With r2SCAN, we obtain for the (110) surface of B2 TiOs (Pm-3m) (remark: on (110), nearest to Os) an E_a(N2* dissociation, r2SCAN) of 0.87 eV and a N2 dissociation TS energy (r2SCAN) of -0.63 eV.
With r2SCAN+rVV10, we obtain for SrPtAl (P4/nmm) a formation energy of -0.92 eV/atom.
With r2SCAN, we obtain for Er3Cu4Si4 (Immm) a formation energy of -0.69 eV/atom.
Calculations on YZrBi (P4/nmm) with PBE yield a formation energy of -0.59 eV/atom.
With r2SCAN+rVV10, against HSE06's band edges, we obtain for the point defect H_i in K2ZnH4 (P21/m) a donor level of interstitial hydrogen below the conduction-band minimum of 1.94 eV, an acceptor transition level relative to the valence band maximum of 3.22 eV and a depth of the defect's deepest level from the nearer band edge of 1.94 eV.
Calculations on the (01-11) surface of SrGaGeH (P3m1) with r2SCAN+rVV10 (remark: may be polar) yield a γ_surf of 1.12 J m⁻².
With r2SCAN, we obtain for the NbGeAs (001) surface (P4/nmm) a γ_surf of 0.98 J m⁻².
Calculations on Al(0.3% Y) alloy with 200 nm grains separated by Σ5(100) twist boundaries with PBE with saddles yield an intragranular solute content X_g of 0.260 at%, an E_seg of -0.652 eV and a log₁₀ of the lifetime τ in hours of -2.37.